At the r²SCAN level, ThRhSn (space group P-62m) shows a density of 11.12 g/cm³, an energy above competing phases of -114 meV/atom, a cohesive energy of 5.83 eV/atom and a states at Fermi level of 0.22 per eV per atom.
At the r²SCAN level, InMoS$_2$ (space group P$\bar{6}$m2) shows a density of 5.57 g/cm³, a cohesive energy of 4.16 eV/atom and a states at Fermi level of 0.503 per eV per atom.
According to r²SCAN, HfZrC (space group Imma) has a density of 9.21 g/cm³, an energy above competing phases of 12 meV/atom, a cohesive energy of 7.33 eV/atom and a states at Fermi level of 0.31 per eV per atom.
According to GGA-PBEsol, Ru7B3 (space group P63mc) has a density of 10.99 g/cm³, an energy above competing phases of 71 meV/atom and a states at Fermi level of 0.85 per eV per atom. Experimentally, Ru7B3 (P63mc) has a density of 10.789 g/cm³ (X-ray).
At the r2SCAN+rVV10 level, SrPdIn$_4$ (space group Cmcm) shows a density of 7.46 g/cm³, an energy above competing phases of 0 meV/atom, a cohesive energy of 3.39 eV/atom and a states at Fermi level of 0.34 per eV per atom.
At the r²SCAN level, Zr$_2$Nb$_2$C$_3$ (space group C2/m) shows a density of 6.95 g/cm³, an energy above competing phases of -7 meV/atom, a cohesive energy of 7.56 eV/atom and a states at Fermi level of 0.30 per eV per atom.
At the r²SCAN level, PaPt$_8$ (space group I4/mmm) shows a density of 20.08 g/cm³, an energy above competing phases of -16 meV/atom, a cohesive energy of 6.31 eV/atom and a states at Fermi level of 0.77 per eV per atom.
At the r²SCAN level, columbite titanium(IV) oxide shows a density of 4.33 g/cm³, an energy above competing phases of 8 meV/atom and a cohesive energy of 6.77 eV/atom. Measurements on TiO2 (Pbcn) find a density of 4.329 g/cm³ (TiO2 II (α-PbO2 type)). Measurements on TiO2 (phase not stated) find a cohesive energy of 6.62 eV per atom.
According to r2SCAN+rVV10, Hf$_2$TiO$_6$ (space group P2$_1$/c) has a density of 8.48 g/cm³, an energy above competing phases of 27 meV/atom and a cohesive energy of 7.61 eV/atom.
According to r2SCAN+rVV10, LaCu$_3$Ge (space group Cmcm) has a density of 7.66 g/cm³, an energy above competing phases of 100 meV/atom, a cohesive energy of 4.48 eV/atom and a states at Fermi level of 0.43 per eV per atom.
According to r2SCAN+rVV10, ZrCl (zirconium(I) chloride) (space group R$\bar{3}$m) has a density of 4.66 g/cm³, an energy above competing phases of -57 meV/atom, a cohesive energy of 5.23 eV/atom and a states at Fermi level of 0.23 per eV per atom.
According to r²SCAN, CuGePSe (space group R3m) has a density of 5.02 g/cm³, an energy above competing phases of 23 meV/atom, a cohesive energy of 3.62 eV/atom and a states at Fermi level of 0.12 per eV per atom.
At the r2SCAN+rVV10 level, BaPb$_3$O$_4$ (space group P$\bar{6}$2c) shows a density of 8.38 g/cm³, an energy above competing phases of -12 meV/atom and a cohesive energy of 4.55 eV/atom.
At the r²SCAN level, Mn$_3$Pt$_7$ (space group Cmmm) shows a density of 17.00 g/cm³, an energy above competing phases of 5 meV/atom, a cohesive energy of 5.49 eV/atom and a states at Fermi level of 0.60 per eV per atom.
At the r2SCAN+rVV10 level, La2CoGaO6 (space group Pmma) shows a density of 7.42 g/cm³, an energy above competing phases of -7 meV/atom and a cohesive energy of 6.20 eV/atom.
According to r2SCAN+rVV10, IrCd$_7$Zn$_8$Sn$_{16}$Sb$_{32}$ (space group P$\bar{4}$) has a density of 5.84 g/cm³, an energy above competing phases of 45 meV/atom, a cohesive energy of 2.78 eV/atom and a states at Fermi level of 0.17 per eV per atom.
At the r²SCAN level, LiMg$_2$Ag$_2$ (space group Cmcm) shows a density of 5.06 g/cm³, an energy above competing phases of 12 meV/atom, a cohesive energy of 2.33 eV/atom and a states at Fermi level of 0.29 per eV per atom.
At the r2SCAN+rVV10 level, Y2N (space group R-3m) shows a density of 5.07 g/cm³, an energy above competing phases of 81 meV/atom, a cohesive energy of 5.77 eV/atom and a states at Fermi level of 0.34 per eV per atom.
At the r²SCAN level, MgHg3S4 (space group P-43m) shows a density of 6.23 g/cm³, an energy above competing phases of 39 meV/atom and a cohesive energy of 2.43 eV/atom.
At the r2SCAN+rVV10 level, antifluorite disodium sulfide (space group Fm$\bar{3}$m) shows a density of 1.90 g/cm³, an energy above competing phases of -598 meV/atom and a cohesive energy of 3.05 eV/atom. Measurements on it find a density of 1.856 g/cm³ (cubic, 287 K) and a cohesive energy of 204.7 kcal/mol (experimental atomization energy per formula unit).
At the r²SCAN level, rock-salt calcium monotelluride shows a density of 4.29 g/cm³, an energy above competing phases of -1006 meV/atom and a cohesive energy of 4.10 eV/atom. Measurements on it find a density of 4.33 g/cm³ (B1) and a cohesive energy of 662 kJ/mol (heats of formation).
According to r2SCAN+rVV10, ZrTiTe$_4$ (space group P2/m) has a density of 6.18 g/cm³, an energy above competing phases of 15 meV/atom, a cohesive energy of 4.41 eV/atom and a states at Fermi level of 0.33 per eV per atom.
According to r2SCANh, GaHf$_3$N$_2$ (space group P6$_3$/mmc) has a density of 12.48 g/cm³ and an energy above competing phases of 59 meV/atom.
At the r2SCAN+rVV10 level, ScHf$_3$N$_4$ (space group Pm$\bar{3}$m) shows a density of 11.57 g/cm³, an energy above competing phases of 7 meV/atom, a cohesive energy of 7.53 eV/atom and a states at Fermi level of 0.25 per eV per atom.